First-principles data

With HSE06, we obtain for a (001)-cut slab of FeCoNi (roughly 11 angstroms thick, using the ordered phase's crystallographic axes, outermost iron atoms replaced by manganese) (remark: doubtful) an electron spin polarization in an energy window around EF of -35.54 %. Calculations on TaFeB₄(112̄0) in #191 (4.6 Å slab) with HSE06 yield an electron spin polarization in an energy window around EF of -2.51 % and a highest spin moment of any atom of 2.647 μB. Calculations on W replacing Fe in Heusler Co₂FeSi (sublattice concentration 1/8) with PBEsol (remark: doubtful) yield an electron spin polarization in an energy window around EF of -56.59 %. Calculations on trirutile WV₂O₆(0 0 1) (17.2 Å slab) with BEEF-vdW (remark: doubtful: the cells may differ in a second way, such as a distortion that only some of them made, so their differences needn't come from the stated change) yield an electron spin polarization in an energy window around EF of 43.35 %. Calculations on a neutral U-on-Au antisite in UAuCu4 in F-43m (24-atom cell) with PBEsol (remark: not the ground state; doubtful) yield an electron spin polarization in an energy window around EF of 2.66 %, a net μ_spin per cell of 0.966 μB and a highest spin moment of any atom of 0.272 μB. Calculations on Co₂Cu₅(1 0 0) in #71 (3.7 Å slab) with PBEsol (remark: doubtful) yield an electron spin polarization in an energy window around EF of -66.09 %. Calculations on Fe replacing Pd (site 3 of 4) in Pd₉NiIn₂ in #123 (sublattice concentration 1/18) with TM (remark: doubtful) yield an electron spin polarization in an energy window around EF of -25.04 % and a net μ_spin per cell of 6.153 μB. Calculations on Mn substituting for V in B2 VRu in Pm-3m (6.25% Mn) with r2SCAN+rVV10 yield an electron spin polarization in an energy window around EF of 54.43 %, a net μ_spin per cell of 14.92 μB and a highest spin moment of any atom of 3.856 μB. With PBEsol, we obtain for a neutral Ni antisite on the Ag site (site 1 of 2) in Ag₃Ni₃TeO₈ in #12 (30 atoms/cell) (remark: doubtful: the average over energy may be far from the value at the Fermi level itself, and can even change the other way) an electron spin polarization in an energy window around EF of 77.17 %. Calculations on TiBr₂I in #63 with v2-sregTM (remark: doubtful) yield an electron spin polarization in an energy window around EF of 21.85 %. With r2SCAN, we obtain for Fe replacing Pd in Pt₅Pd in #123 (sublattice concentration 1/4) an electron spin polarization in an energy window around EF of -5.08 % and a highest spin moment of any atom of 3.604 μB. Calculations on ScMn₂Al₅(1 0 0) in #139 (5.9 Å slab) with PBEsol (remark: doubtful) yield an electron spin polarization in an energy window around EF of -14.83 %. Calculations on the (100) surface of ErOs2Si2 in I4/mmm (4.1 Å film) with PBEsol yield an electron spin polarization in an energy window around EF of -51.44 % and a highest spin moment of any atom of 2.522 μB. With HSE06, we obtain for Co₃Ag(112̄0) in #187 (5.2 Å slab) (remark: doubtful) an electron spin polarization in an energy window around EF of -2.67 %. Calculations on Ge substituting for Al in Fe2CoAl in F-43m (1 in 8) with SOGGA (remark: doubtful: the average over energy may be far from the value at the Fermi level itself, and can even change the other way) yield an electron spin polarization in an energy window around EF of -7.49 %. With PBEsol, we obtain for TiAu₅Zn₄ in #123 an electron spin polarization in an energy window around EF of 5.26 %. With PBEsol, we obtain for Eu₄Zn₇CuGa₈ in #121 (remark: not the ground state) an electron spin polarization in an energy window around EF of 74.75 %, a highest spin moment of any atom of 6.724 μB and an E_mix (ref. EuCu₂Ga₂ and EuZn₂Ga₂, both P4/nmm) of 3.838 meV atom⁻¹. Calculations on a neutral Cr-on-Ti antisite in Cu2Ti3CrS8 in R-3m (28-atom cell) with PBEsol (remark: not the ground state; doubtful) yield an electron spin polarization in an energy window around EF of 1.89 % and a net μ_spin per cell of 8.389 μB. With r2SCAN+D3(BJ), we obtain for Bi replacing S (site 4 of 4) in Ta₂WVS₈ in #187 (sublattice concentration 1/24) (remark: doubtful) an electron spin polarization in an energy window around EF of -6.51 % and a net μ_spin per cell of 4.335 μB. Calculations on MnFe₃PtNi₃(1 1 0) in #99 (3.7 Å slab) with PBEsol (remark: doubtful) yield an electron spin polarization in an energy window around EF of -49.13 %. With r2SCAN+rVV10, we obtain for a neutral F self-interstitial in Rb₂OsF₆ in #164 (27 atoms/cell) an electron spin polarization in an energy window around EF of -97.21 %, a net μ_spin per cell of 5 μB and a highest spin moment of any atom of 1.223 μB. With HISS, we obtain for Ni₂Cu(0 0 1) in #141 (15.7 Å slab) (remark: doubtful) an electron spin polarization in an energy window around EF of 18.00 %. With PBEsol, we obtain for Mg₂FeGa₃(101̄0) in #194 (4.5 Å slab) (remark: doubtful) an electron spin polarization in an energy window around EF of -22.92 %. With r2SCAN+rVV10, we obtain for Au substituting for Co (9-fold site) in ZrCoZn in P31m (1 in 9) (remark: doubtful: the run may have ended in a false, metastable or unconverged electronic or spin state) an electron spin polarization in an energy window around EF of -9.12 %, a net μ_spin per cell of 3.436 μB and a highest spin moment of any atom of 0.927 μB. Calculations on Ni₂AuCu(1 0 0) in #119 (5.5 Å slab) with LDA (remark: doubtful) yield an electron spin polarization in an energy window around EF of -65.66 %. Calculations on Mo replacing Ru in RuPd₇ in #225 (sublattice concentration 1/4) with HISS yield an electron spin polarization in an energy window around EF of -68.06 %. Calculations on TaMnPt₂(1 0 0) in #139 (3.9 Å slab) with PBEsol yield an electron spin polarization in an energy window around EF of -18.13 % and a highest spin moment of any atom of 4.032 μB. With HSE06, we obtain for a neutral Ni antisite on the Co site in ZrCoNiZn in #216 (32 atoms/cell) an electron spin polarization in an energy window around EF of 72.61 %. With HSE06, we obtain for Ni2InO4 in I41/amd an electron spin polarization in an energy window around EF of 100 % and a highest spin moment of any atom of 1.453 μB. With r2SCAN, we obtain for Mn replacing Sn in D019 Ti₃Sn in #194 (doped with 25% manganese) an electron spin polarization in an energy window around EF of 1.53 %, a net μ_spin per cell of 4.205 μB and a highest spin moment of any atom of 4.005 μB. Calculations on TaNbMoMn(1 1 0) in #99 (6.6 Å slab) with PBEsol (remark: doubtful) yield an electron spin polarization in an energy window around EF of -11.70 %. With PBEsol, we obtain for the (100) surface of DyIr2Si2 in I4/mmm (4.0 Å film) (remark: doubtful) an electron spin polarization in an energy window around EF of -67.85 %.